Computed values

According to r²SCAN, orthorhombic MnFeSn (space group Pnma, No. 62) has a net magnetic moment μ of 1.92 μ_B/atom.
According to GGA-PBEsol, TaTiMn4B2 (space group Amm2) (+2.4% uniaxial strain along [100], other dimensions held) has a net magnetic moment μ of 0.15 μ_B/atom.